Computed values

With RPBE//rev-vdW-DF2, we obtain for Hacac adsorbed on Si-terminated PtSi(011) (axes b < a < c) (Hacac: acetylacetone (enol)) (remark: the same calculation in rev-vdW-DF2 missed its lab check on binding energies) an adsorption free energy in the harmonic approximation at 200 °C and 10 Pa of 0.70 eV, an adsorption free energy in the harmonic approximation at 300 °C and 10 Pa of 0.99 eV and an adsorption free energy in the harmonic approximation at 400 °C and 10 Pa of 1.28 eV.
With RPBE//rev-vdW-DF2, we obtain for AlCp adsorbed on Al-terminated Al3Ta(110) (remark: the same calculation in rev-vdW-DF2 missed its lab check on binding energies) an adsorption free energy in the harmonic approximation at 200 °C and 10 Pa of 0.63 eV, an adsorption free energy in the harmonic approximation at 300 °C and 10 Pa of 0.88 eV and an adsorption free energy in the harmonic approximation at 400 °C and 10 Pa of 1.12 eV.
Calculations on the BH3/Ni(111) adsorption system with optB88-vdW//rev-vdW-DF2 (remark: the same calculation in rev-vdW-DF2 missed its lab check on binding energies) yield an adsorption free energy in the harmonic approximation at 200 °C and 10 Pa of -0.93 eV, an adsorption free energy in the harmonic approximation at 300 °C and 10 Pa of -0.68 eV and an adsorption free energy in the harmonic approximation at 400 °C and 10 Pa of -0.44 eV.
With r²SCAN+rVV10//rev-vdW-DF2, we obtain for the AlF3/Mo(321) adsorption system (remark: the same calculation in rev-vdW-DF2 missed its lab check on binding energies) an adsorption free energy in the harmonic approximation at 200 °C and 10 Pa of -1.85 eV, an adsorption free energy in the harmonic approximation at 300 °C and 10 Pa of -1.60 eV and an adsorption free energy in the harmonic approximation at 400 °C and 10 Pa of -1.36 eV.
With RPBE//rev-vdW-DF2, we obtain for SiCl2 adsorbed on the TiSi2 (131) facet terminated by silicon and titanium (C54 structure, a axis shortest, c axis longest) (remark: the same calculation in rev-vdW-DF2 missed its lab check on binding energies; some starts fell apart, so it may be short-lived) an adsorption free energy in the harmonic approximation at 200 °C and 10 Pa of -1.19 eV, an adsorption free energy in the harmonic approximation at 300 °C and 10 Pa of -0.93 eV and an adsorption free energy in the harmonic approximation at 400 °C and 10 Pa of -0.67 eV.
Calculations on surface-bound Rh(C2H4)2(acac) on Rh(211) (acac: acetylacetonate) with rev-vdW-DF2 (remark: this method missed its lab check on binding energies) yield an adsorption free energy in the harmonic approximation at 200 °C and 10 Pa of -1.29 eV, an adsorption free energy in the harmonic approximation at 300 °C and 10 Pa of -0.97 eV and an adsorption free energy in the harmonic approximation at 400 °C and 10 Pa of -0.65 eV.
With optB88-vdW//rev-vdW-DF2, we obtain for CH3CHCH2 on the Al/Sc-terminated (111) surface of Al3Sc (remark: the same calculation in rev-vdW-DF2 missed its lab check on binding energies) an adsorption free energy in the harmonic approximation at 200 °C and 10 Pa of 0.45 eV, an adsorption free energy in the harmonic approximation at 300 °C and 10 Pa of 0.72 eV and an adsorption free energy in the harmonic approximation at 400 °C and 10 Pa of 0.99 eV.
Calculations on HN(CH3)2 on the Co/Si-terminated (100) surface of CoSi with optB88-vdW//rev-vdW-DF2 (remark: the same calculation in rev-vdW-DF2 missed its lab check on binding energies) yield an adsorption free energy in the harmonic approximation at 200 °C and 10 Pa of -0.18 eV, an adsorption free energy in the harmonic approximation at 300 °C and 10 Pa of 0.07 eV and an adsorption free energy in the harmonic approximation at 400 °C and 10 Pa of 0.33 eV.
Calculations on the SiH3F/W(110) adsorption system with optB88-vdW//rev-vdW-DF2 (remark: the same calculation in rev-vdW-DF2 missed its lab check on binding energies) yield an adsorption free energy in the harmonic approximation at 200 °C and 10 Pa of -1.29 eV, an adsorption free energy in the harmonic approximation at 300 °C and 10 Pa of -1.04 eV and an adsorption free energy in the harmonic approximation at 400 °C and 10 Pa of -0.79 eV.
Calculations on SiCl3N(CH3)2 surface species on a TaSi2(10-12) slab with silicon termination with optB88-vdW//rev-vdW-DF2 (remark: the same calculation in rev-vdW-DF2 missed its lab check on binding energies) yield an adsorption free energy in the harmonic approximation at 200 °C and 10 Pa of 0.53 eV, an adsorption free energy in the harmonic approximation at 300 °C and 10 Pa of 0.80 eV and an adsorption free energy in the harmonic approximation at 400 °C and 10 Pa of 1.07 eV.
Calculations on CH3CCH adsorbed at the (011) face of IrSi with Si termination (axis convention b < a < c) with RPBE//rev-vdW-DF2 (remark: the same calculation in rev-vdW-DF2 missed its lab check on binding energies) yield an adsorption free energy in the harmonic approximation at 200 °C and 10 Pa of 0.07 eV, an adsorption free energy in the harmonic approximation at 300 °C and 10 Pa of 0.34 eV and an adsorption free energy in the harmonic approximation at 400 °C and 10 Pa of 0.62 eV.
Calculations on the SiCl2/Ru(0001) adsorption system with optB88-vdW//rev-vdW-DF2 (remark: the same calculation in rev-vdW-DF2 missed its lab check on binding energies) yield an adsorption free energy in the harmonic approximation at 200 °C and 10 Pa of -1.96 eV, an adsorption free energy in the harmonic approximation at 300 °C and 10 Pa of -1.71 eV and an adsorption free energy in the harmonic approximation at 400 °C and 10 Pa of -1.45 eV.
Calculations on Si-terminated hexagonal MoSi2(10-11) with adsorbed MoOI4 with rev-vdW-DF2 (remark: this method missed its lab check on binding energies) yield an adsorption free energy in the harmonic approximation at 200 °C and 10 Pa of -2.47 eV, an adsorption free energy in the harmonic approximation at 300 °C and 10 Pa of -2.17 eV and an adsorption free energy in the harmonic approximation at 400 °C and 10 Pa of -1.87 eV.
Calculations on SiBr3N(CH3)2(ads) on TiSi(210) (Si-term., b < c < a) with optB88-vdW//rev-vdW-DF2 (remark: the same calculation in rev-vdW-DF2 missed its lab check on binding energies) yield an adsorption free energy in the harmonic approximation at 200 °C and 10 Pa of 0.24 eV, an adsorption free energy in the harmonic approximation at 300 °C and 10 Pa of 0.52 eV and an adsorption free energy in the harmonic approximation at 400 °C and 10 Pa of 0.79 eV.
Calculations on SiI2 on the Si/Ti-terminated (0001) surface of Ti5Si3 with rev-vdW-DF2 (remark: this method missed its lab check on binding energies; the program warned about an electronic state; some starts fell apart, so it may be short-lived) yield an adsorption free energy in the harmonic approximation at 200 °C and 10 Pa of -2.57 eV, an adsorption free energy in the harmonic approximation at 300 °C and 10 Pa of -2.30 eV and an adsorption free energy in the harmonic approximation at 400 °C and 10 Pa of -2.03 eV.
With rev-vdW-DF2, we obtain for SiH3Cl on the Ni/Si-terminated (111) surface of NiSi (remark: this method missed its lab check on binding energies) an adsorption free energy in the harmonic approximation at 200 °C and 10 Pa of 0.72 eV, an adsorption free energy in the harmonic approximation at 300 °C and 10 Pa of 0.93 eV and an adsorption free energy in the harmonic approximation at 400 °C and 10 Pa of 1.13 eV.
With optB88-vdW//rev-vdW-DF2, we obtain for I adatom on Ir(111) (remark: the same calculation in rev-vdW-DF2 missed its lab check on binding energies) an adsorption free energy in the harmonic approximation at 200 °C and 10 Pa of -2.00 eV, an adsorption free energy in the harmonic approximation at 300 °C and 10 Pa of -1.79 eV and an adsorption free energy in the harmonic approximation at 400 °C and 10 Pa of -1.58 eV.
Calculations on Hacac on Co(0001) (Hacac: acetylacetone (enol)) with r²SCAN+rVV10//rev-vdW-DF2 (remark: the same calculation in rev-vdW-DF2 missed its lab check on binding energies) yield an adsorption free energy in the harmonic approximation at 200 °C and 10 Pa of 0.13 eV, an adsorption free energy in the harmonic approximation at 300 °C and 10 Pa of 0.43 eV and an adsorption free energy in the harmonic approximation at 400 °C and 10 Pa of 0.73 eV.
With RPBE//rev-vdW-DF2, we obtain for CH3CCH adsorbed on N-terminated ε-TaN(10-11) (remark: the same calculation in rev-vdW-DF2 missed its lab check on binding energies) an adsorption free energy in the harmonic approximation at 200 °C and 10 Pa of -1.12 eV, an adsorption free energy in the harmonic approximation at 300 °C and 10 Pa of -0.85 eV and an adsorption free energy in the harmonic approximation at 400 °C and 10 Pa of -0.57 eV.
With optB88-vdW//rev-vdW-DF2, we obtain for the CH3NCH2/Cu(111) adsorption system (remark: the same calculation in rev-vdW-DF2 missed its lab check on binding energies) an adsorption free energy in the harmonic approximation at 200 °C and 10 Pa of 0.40 eV, an adsorption free energy in the harmonic approximation at 300 °C and 10 Pa of 0.64 eV and an adsorption free energy in the harmonic approximation at 400 °C and 10 Pa of 0.88 eV.
With rev-vdW-DF2, we obtain for HI surface species on a NbSi2(10-12) slab with silicon termination (remark: this method missed its lab check on binding energies) an adsorption free energy in the harmonic approximation at 200 °C and 10 Pa of 0.70 eV, an adsorption free energy in the harmonic approximation at 300 °C and 10 Pa of 0.92 eV and an adsorption free energy in the harmonic approximation at 400 °C and 10 Pa of 1.13 eV.
Calculations on NO on the Al/Rh-terminated (110) surface of RhAl with rev-vdW-DF2 (remark: this method missed its lab check on binding energies) yield an adsorption free energy in the harmonic approximation at 200 °C and 10 Pa of -0.54 eV, an adsorption free energy in the harmonic approximation at 300 °C and 10 Pa of -0.30 eV and an adsorption free energy in the harmonic approximation at 400 °C and 10 Pa of -0.06 eV.
With rev-vdW-DF2, we obtain for SiCl2I2 surface species on a Mo3Si(110) slab with silicon termination (remark: this method missed its lab check on binding energies) an adsorption free energy in the harmonic approximation at 200 °C and 10 Pa of -0.79 eV, an adsorption free energy in the harmonic approximation at 300 °C and 10 Pa of -0.51 eV and an adsorption free energy in the harmonic approximation at 400 °C and 10 Pa of -0.25 eV.
Calculations on HfI3(ads) on HfSi(210) (Si-term., b < c < a) with r²SCAN+rVV10//rev-vdW-DF2 (remark: the same calculation in rev-vdW-DF2 missed its lab check on binding energies) yield an adsorption free energy in the harmonic approximation at 200 °C and 10 Pa of -3.10 eV, an adsorption free energy in the harmonic approximation at 300 °C and 10 Pa of -2.81 eV and an adsorption free energy in the harmonic approximation at 400 °C and 10 Pa of -2.53 eV.